Simulation summary

[r²SCAN+rVV10] C12H6HgI2N2O2 (Cc, No. 9): nearest neighbours (C–H) = 1.08 Å, nearest neighbours (C–O) = 1.21 Å, nearest neighbours (C–N) = 1.33 Å, nearest neighbours (C–C) = 1.38 Å, nearest neighbours (Hg–N) = 2.42 Å, nearest neighbours (Hg–I) = 2.69 Å
[r2SCAN meta-GGA] SrIr2GaSi (P4/nmm, No. 129): nearest neighbours (Ir–Si) = 2.43 Å, nearest neighbours (Ir–Ga) = 2.56 Å, nearest neighbours (Sr–Ir) = 3.17 Å
[r²SCAN+U] FrMnAtO6 (P312, No. 149): nearest neighbours (Mn–O) = 1.91 Å, nearest neighbours (At–O) = 2.01 Å, nearest neighbours (Fr–O) = 3.12 Å
[r²SCAN+U] Mg2NiF6 (P42/mnm, No. 136): nearest neighbours (Mg–F) = 1.98 Å, nearest neighbours (Ni–F) = 2.00 Å
[r²SCAN+rVV10] Cs2SrThSe4 (P2/m): nearest neighbours (Th–Se) = 2.89 Å, nearest neighbours (Sr–Se) = 3.10 Å, nearest neighbours (Cs–Se) = 3.54 Å
[r2SCAN meta-GGA] Gd3Mg3InGa2 (P-62m, No. 189): nearest neighbours (Mg–Ga) = 2.82 Å, nearest neighbours (Mg–In) = 2.93 Å, nearest neighbours (Gd–Ga) = 3.16 Å
[r2SCAN meta-GGA] SrScAsH2 (Cmcm, No. 63): nearest neighbours (Sc–H) = 2.04 Å, nearest neighbours (Sr–H) = 2.52 Å, nearest neighbours (Sc–As) = 2.72 Å
[r2SCAN meta-GGA] YCu3Se3 (R-3): nearest neighbours (Cu–Se) = 2.41 Å, nearest neighbours (Y–Se) = 2.86 Å
[r2SCAN meta-GGA] LaIrPtAl5 (Imm2, No. 44): nearest neighbours (Ir–Al) = 2.36 Å, nearest neighbours (Pt–Al) = 2.39 Å, nearest neighbours (La–Pt) = 3.31 Å
[r²SCAN+rVV10] NaHg2TcO4 (I-4m2, No. 119): nearest neighbours (Tc–O) = 1.71 Å, nearest neighbours (Na–O) = 2.19 Å, nearest neighbours (Hg–O) = 3.47 Å
[r2SCAN meta-GGA] K3YbSi2O7 (P63/mcm, No. 193): nearest neighbours (Si–O) = 1.62 Å, nearest neighbours (Yb–O) = 2.21 Å, nearest neighbours (K–O) = 2.73 Å
[r²SCAN+rVV10] K2CaZr(C2O4)4·8H2O (I-4, No. 82): nearest neighbours (H–O) = 0.97 Å, nearest neighbours (C–O) = 1.23 Å, nearest neighbours (Zr–O) = 2.19 Å, nearest neighbours (Ca–O) = 2.39 Å, nearest neighbours (K–O) = 2.70 Å
[r²SCAN+rVV10] Sb2Te2O7 (C2/m, No. 12): nearest neighbours (Te–O) = 1.89 Å, nearest neighbours (Sb–O) = 2.06 Å
[r2SCAN meta-GGA] Ta3WRu2 (P4/mmm, No. 123): nearest neighbours (Ta–Ru) = 2.72 Å, nearest neighbours (Ta–W) = 2.74 Å
[r²SCAN+rVV10] Rb2ZrBr8 (C2/m, No. 12): nearest neighbours (Br–Br) = 2.41 Å, nearest neighbours (Zr–Br) = 2.63 Å, nearest neighbours (Rb–Br) = 3.29 Å
[r2SCAN meta-GGA] ZrTi2Nb (Pmma, No. 51): nearest neighbours (Ti–Nb) = 2.77 Å, nearest neighbours (Zr–Ti) = 2.96 Å